Calculated properties

At the r2SCAN level, Mg2RhPt in P4/mmm shows an intensity reflection coefficient at 450 nm of 57 %, an intensity reflection coefficient at 550 nm of 68 %, an intensity reflection coefficient at 633 nm of 69 % and an intensity reflection coefficient at 650 nm of 68 %.
According to r2SCAN, Zr6Ni16Si7 in Fm-3m has an intensity reflection coefficient at 450 nm of 49 %, an intensity reflection coefficient at 550 nm of 55 %, an intensity reflection coefficient at 633 nm of 55 % and an intensity reflection coefficient at 650 nm of 54 %.